We ran rev-vdW-DF2 on N2O [Pnma] (at 2 GPa) (remark: doubtful) and found that its m_h* (harmonic average over directions) is 3.245 m_e.

We ran rVV10 on PbH3Cl [Cmc21] (remark: doubtful) and found that its m_h* (harmonic average over directions) is 1.256 m_e.

We ran HSE06 on Sc₂TiVO₆ [R3] (remark: not the ground state) and found that its m_h* (harmonic average over directions) is 4.490 m_e and its max. atomic spin moment m_s is 2.223 μB.

When InAlPSb [P4̄m2] is calculated with r2SCAN, the m_h* (harmonic average over directions) is 0.185 m_e, the Hill-averaged shear modulus G_H is 32.69 GPa, the Young's modulus (Voigt–Reuss–Hill average) is 83.33 GPa, the elastic stiffness c11 is 114.0 GPa and the elastic stiffness c12 is 25.08 GPa.